Computed values

HSE06 gives Al substituting for In in chalcopyrite AgInS2 (space group I-42d) (1 in 8) (remark: doubtful: it includes the strain energy of another functional's geometry) a substitutional energy of -1.31 eV.
HSE06 gives Ti2ZnGa3 (space group P2/m, #10) a V/N of 15.3 Å³ per atom.
HSE06 predicts that a Pt dopant on a Ti site (3-fold site) in Ti3C2Si (space group P63/mmc, #194) (1 in every 24 substituted) has a substitutional energy of 3.14 eV.
PBEsol gives a neutral vacancy on the Zr sublattice in Zr6BI12 (space group R-3, #148) (38 atoms per supercell, pure elements as reference) a formation energy E_f of 3.24 eV.
optB88-vdW predicts that a neutral vacancy on the Pt sublattice in LaRh2PtB (space group P4/mmm, #123) (supercell size: 30 atoms) has an electronic DOS in a window of about ±0.4 eV centered on the Fermi energy of 0.244 states/eV per atom.
PBEsol predicts that the (101) surface of LaRhAsF (space group P4/nmm, #129) (10.9 Å slab) has a workfunction of 2.69 eV.
HSE06 predicts that the (001) surface of ScGa2AlO6 (space group C2/c) (5.2 Å film) has a γ_surf of 1.13 J/m².
TM predicts that a Si dopant on a Ga site (site 1 of 2) in Ga4Al2P3As3 (space group P-4m2, #115) (1 in every 16 substituted) has a computed largest energy gap near the Fermi level of 1.105 eV and a computed electronic gap between occupied and empty levels of 0.000 eV.
PBEsol predicts that Fe2PdMn6 (space group C2/m, #12) (remark: not the ground state; doubtful) has an a-axis lattice constant of 7.914 Å, a b-axis lattice constant of 3.491 Å, a unit-cell edge length c of 7.567 Å, a density of 9.206 g/cm³, an average nearest-neighbor distance of 2.409 Å and a β angle of the conventional unit cell of 109.1 degrees.
LDA gives the (11-20) surface of Ba4SSe3 (space group R-3m) (9.2 Å film) an IP of 3.87 eV.
PBEsol predicts that a neutral vacancy on the C sublattice (next to 3 Nb and 3 W) in Nb2WAlC2 (space group P63mc, #186) (48 atoms per supercell, pure elements as reference) has a formation energy E_f of 0.53 eV.
HSEsol gives a 2D slab of MnPt3O8 (space group R-3m, #166) (2-layer slab) (remark: not the ground state) an IP of 8.53 eV.